Computed values

single In adatom on a clean TiN(111) slab terminated by Ti, unreacted with the surface
functional: RPBE
remark: the same calculation in r2SCAN+rVV10 missed its lab check; the program warned about an electronic state; the slab's magnetism may be an artefact
binding energy against the free atom (positive if bound): 2.55 eV

rutile TiO2–SiO2 with (100) superlattice ordering, fully relaxed P2/m cell, repeat of 5 + 1 cation layers
functional: DD-PBE0 on r2SCAN+rVV10 geometries
remark: not checked against measurements
computed band gap: 2.94 eV